First-principles data

r2SCAN+rVV10 run on glassy Zr₂₄.₉Hf₄.₆Ta₃.₃O₆₇.₂ (remark: a learned potential made the glass) finished: dens. = 6.36 g/cm3
r2SCAN+rVV10 run on glassy germanium-tellurium-selenium (23 at.% Ge, 30 at.% Te and 47 at.% Se) (remark: a learned potential made the glass) finished: dens. = 4.67 g/cm3
r2SCAN+rVV10 run on glassy Si₂₃.₄Mg₁₄.₉O₆₁.₇ (remark: a learned potential made the glass) finished: dens. = 2.62 g/cm3
r2SCAN+rVV10 run on amorphous Ga8Te80S12 (remark: a learned potential made the glass; the alloy has partly unmixed) finished: dens. = 5.41 g/cm3
r2SCAN+rVV10 run on glassy Ti₁₈.₇Ta₁₂.₅O₆₈.₈ (remark: a learned potential made the glass) finished: mass density ρm = 5.652 g/cm3, elastic modulus = 98.198 GPa, mean number of nearest neighbours around a cation = 5.564, average bond distance = 1.943 Å, ΔEf = -3.161 eV/atom
a learned potential run on glassy Si₂₈.₂Al₆.₂O₆₅.₆ finished: ρ_mass = 2.248 g/cm3, atomic number density = 67.419 atoms/nm³, mean cation co-ordination number = 4.015
r2SCAN+rVV10 run on TiO2–SiO2–Nb2O5 glass (43.5 mol% TiO2, 38.8 mol% SiO2, 17.6 mol% Nb2O5) (remark: a learned potential made the glass) finished: dens. = 3.46 g/cm3
r2SCAN+rVV10 run on glassy Si₃₆.₉B₅O₁₁.₆N₄₆.₅ (remark: a learned potential made the glass) finished: mass density ρm = 2.944 g/cm3, elastic modulus = 236.558 GPa, mean number of nearest neighbours around a cation = 3.920, average bond distance = 1.699 Å, ΔEf = -1.367 eV/atom
a learned potential run on glassy Si₂₄.₃Ta₇.₄Ti₃.₅O₄₆N₁₈.₈ finished: ρ_mass = 3.795 g/cm3, atomic number density = 71.676 atoms/nm³, mean cation co-ordination number = 4.289
r2SCAN+rVV10 run on amorphous Sn69Zn16Ga15 oxide (remark: a learned potential made the glass) finished: mass density ρm = 6.283 g/cm3, elastic modulus = 121.622 GPa, mean number of nearest neighbours around a cation = 5.486, average bond distance = 2.039 Å, ΔEf = -1.760 eV/atom
r2SCAN+rVV10 run on glassy germanium-antimony-tellurium-selenium (16 at.% Ge, 13 at.% Sb, 42 at.% Te and 29 at.% Se) (remark: a learned potential made the glass) finished: mass density ρm = 5.161 g/cm3, elastic modulus = 17.747 GPa, mean coordination number ⟨r⟩ = 2.517, average bond distance = 2.627 Å, ΔEf = -0.054 eV/atom
r2SCAN+rVV10 run on glassy Zn₃₅.₂In₇.₄Sn₃.₇O₅₃.₇ (remark: a learned potential made the glass) finished: mass density ρm = 5.964 g/cm3, elastic modulus = 100.615 GPa, mean number of nearest neighbours around a cation = 4.513, average bond distance = 2.026 Å, ΔEf = -1.611 eV/atom